Computed values

According to HSE12s, Fe$_4$Co$_4$SiGe$_3$ (space group #8) has a largest spin moment on one atom of 3.165 μB.